When orthorhombic C3H3Cu3I3N3 in Pnma is calculated with r2SCAN+rVV10, the average Cu Bader charge is 0.48 e, the average C Bader charge is 1.16 e, the average N Bader charge is -1.33 e, the average H Bader charge is 0.13 e and the average I Bader charge is -0.44 e. When cubic GdCu in Pm-3m is calculated with r2SCAN, the maximum spin moment within an atomic sphere is 7.19 Bohr magnetons. We ran r2SCAN on In3Ga3Sn in P63/m and found that its heat of formation is 0.14 eV per atom. We ran r2SCAN on tetragonal Pt7BiSb2 in I4/mmm and found that its imaginary part of the dielectric constant due to interband transitions at 3 eV is 17 and its imaginary part of the dielectric constant due to interband transitions at 5 eV is 7.6. We ran r2SCAN on orthorhombic ZrNb5Mo6 in Immm and found that its 450 nm reflectance is 56 %, its 550 nm reflectance is 54 %, its 633 nm reflectance is 57 % and its 650 nm reflectance is 58 %. We ran r2SCAN on monoclinic NiV2S4 in C2/m and found that its total magnetic moment per atom is 0.29 μ_B/atom. We ran r2SCAN+rVV10 shifted to the HSE06 gap on triclinic C8H8N2O2 in P-1 and found that its n(589 nm) at 23° from the b axis is 1.55, its real part of the refractive index at 589 nm with the electric field 39° off the a axis is 2.03 and its 589 nm refractive index for polarization 44° off the c-axis is 2.10. We ran r2SCAN on monoclinic AgSbAsO6 in C2/c and found that its heat of formation is -1.10 eV per atom.